Calculated properties

reaction N2H4* → 2 NH2* on Mo(110) precovered with 1.1 PhEt per nm², 1.75 nm² cell, PhEt: ethylbenzene; rev-vdW-DF2; TS bond distance of the cleaving N–N bond 1.76 Å; abs(ν_imag) at the TS, rigid slab 567 1/cm; net adsorbate charge at the transition state from Bader analysis -0.23 e; E_ZPE(TS) − E_ZPE(IS) -0.10 eV